Simulation summary

Hf3Nb2N5 in #166, at p = 12 GPa
functional: r2SCAN
cell parameter a: 3.119 Å
lattice parameter c: 38.38 Å
density ρ: 12.19 g cm⁻³
mean NN distance: 2.203 Å
smallest first-neighbour distance of nitrogen: 2.186 Å
longest N–neighbour distance in the first coordination sphere: 2.227 Å

NiAl2 in #164
functional: r2SCAN
cell parameter a: 2.770 Å
lattice parameter c: 6.055 Å
density ρ: 4.650 g cm⁻³
mean NN distance: 2.456 Å
smallest first-neighbour distance of aluminum: 2.456 Å
longest Al–neighbour distance in the first coordination sphere: 2.456 Å

La2RuAlO6 in I4/m, +2.4% uniaxial strain along [001]
functional: PBE
cell parameter a: 5.443 Å
lattice parameter c: 8.071 Å
density ρ: 6.969 g cm⁻³
mean NN distance: 2.046 Å
smallest first-neighbour distance of lanthanum: 2.513 Å
longest La–neighbour distance in the first coordination sphere: 2.722 Å

YFe2BGe in #63
functional: PBE
cell parameter a: 3.884 Å
length of lattice vector b: 10.51 Å
lattice parameter c: 7.033 Å

cubic HfO2 in Fm-3m
functional: PBEsol
cell parameter a: 5.044 Å
density ρ: 10.90 g cm⁻³
mean NN distance: 2.184 Å
experiment: a = 5.08 Å (cubic fluorite), density = 10.3 g/cm³ (fluorite, high-temperature phase)

Nb2W3 in Fmmm
functional: PBEsol
cell parameter a: 3.190 Å
length of lattice vector b: 4.502 Å
lattice parameter c: 22.68 Å
density ρ: 15.03 g cm⁻³
mean NN distance: 2.737 Å
smallest first-neighbour distance of tungsten: 2.704 Å

ordered W0.75Mo0.25O3 in #38, -3% uniaxial deformation along [100]
functional: PBEsol
cell parameter a: 5.162 Å
length of lattice vector b: 10.80 Å
lattice parameter c: 7.927 Å
density ρ: 6.306 g cm⁻³
mean NN distance: 1.819 Å
smallest first-neighbour distance of oxygen: 1.729 Å

ordered Cd0.2Zn0.8Se in #119
functional: PBEsol
cell parameter a: 4.040 Å
lattice parameter c: 28.78 Å
density ρ: 5.435 g cm⁻³
mean NN distance: 2.464 Å
smallest first-neighbour distance of selenium: 2.444 Å
longest Se–neighbour distance in the first coordination sphere: 2.614 Å

CuPt-ordered InGaAs2 in R3m
functional: PBEsol
cell parameter a: 4.161 Å
lattice parameter c: 20.43 Å
density ρ: 5.437 g cm⁻³
mean NN distance: 2.506 Å
smallest first-neighbour distance of indium: 2.587 Å
longest In–neighbour distance in the first coordination sphere: 2.630 Å

CoNiO2 in #166
functional: PBEsol
cell parameter a: 2.846 Å
lattice parameter c: 15.05 Å
density ρ: 7.063 g cm⁻³
mean NN distance: 2.059 Å

Na2CdGeO4 in #119, at p = 3 GPa
functional: PBEsol
cell parameter a: 4.381 Å
lattice parameter c: 9.346 Å
density ρ: 5.462 g cm⁻³
mean NN distance: 2.054 Å
average distance from the Ge site to its 6 nearest neighbors: 2.054 Å

ordered Si0.5Ge0.5O2 in #4
functional: PBE
cell parameter a: 5.046 Å
length of lattice vector b: 8.530 Å
lattice parameter c: 5.154 Å
density ρ: 2.827 g cm⁻³
angle between the a and c axes of the conventional cell: 119.3 deg

ordered Sc0.5In0.25Al0.25N in #10
functional: PBEsol
cell parameter a: 5.351 Å
length of lattice vector b: 3.157 Å
lattice parameter c: 5.469 Å
density ρ: 5.489 g cm⁻³
mean NN distance: 2.178 Å
angle between the a and c axes of the conventional cell: 109.6 deg

Li16Ta2N8O in #148
functional: PBE
cell parameter a: 5.980 Å
lattice parameter c: 25.47 Å
density ρ: 3.795 g cm⁻³
mean NN distance: 2.010 Å
smallest first-neighbour distance of oxygen: 1.968 Å
longest O–neighbour distance in the first coordination sphere: 2.041 Å

PrVSi3 in P63/mmc
functional: PBE
cell parameter a: 6.072 Å
lattice parameter c: 5.567 Å

ordered Sn0.3125Ge0.6875 in #25
functional: PBEsol
cell parameter a: 4.208 Å
length of lattice vector b: 16.85 Å
lattice parameter c: 5.954 Å
density ρ: 5.477 g cm⁻³
mean NN distance: 2.515 Å
smallest first-neighbour distance of tin: 2.625 Å